DFT results

Calculations on Sr-fresnoite (Sr$_2$TiSi$_2$O$_8$) with HSE06 yield a net spin moment of 0.0 μB per atom. Calculations on Ni4GeB in C2/c with r2SCAN yield a net spin moment of 0.0 μB per atom. Calculations on Al2 B4 Cr3 in Immm with r2SCAN yield a net spin moment of 0.0 μB per atom. With PBEsol, we obtain for Ag3 Hf20 Sn12 V1 in P$\bar{3}$1m a net spin moment of 0.0 μB per atom.